Calculated properties

Task: estimate the SOGGA11 result for Ti2TaAl3 (space group No. 65) (-3.6% [100] uniaxial strain).
Answer: theoretical band gap 0.00 eV

Q: What does r²SCAN give for Sr2Au2PAs (space group No. 187) (+2.4% [11-20] uniaxial strain)?
A: The theoretical band gap is 0.00 eV.

Q: What does WC give for FeNiAs (space group No. 189) (remark: not the ground state)?
A: The energy of formation is -0.16 eV per atom.

Q: What does GGA-PBEsol give for TiCr5In2 (space group P-4m2)?
A: The volume is 13.9 Å³ per atom.